{"formula": "nickel silicide (Ni₃Si)", "sg": "Pm3̄m, cubic", "case": "bromine interstitial, most stable site, Br takes a site of Si and pushes that atom out, Br next to 10 Ni, one Si atom moved from its own site to a site of Ni, host Ni displaced off the lattice sites", "xc": "r²SCAN", "nearest Br–Ni separation [Å]": 2.21, "off-center displacement of Br from the vacancy at the nearest ideal Si site [Å]": 0.40, "distance from Br to the nearest Ni vacancy [Å]": 2.7}